First-principles data

- cubic MoBaO$_3$: optPBE-vdW density of states within about 0.4 eV of the Fermi level 0.396 states/eV per atom
- TiCu3S4 (space group I-42m), neutral Cu vacancy (site 1 of 2), 32-atom cell, from the pure elements: DFT-LDA (remark: doubtful: it includes the strain energy of another functional's geometry) formation energy 1.59 eV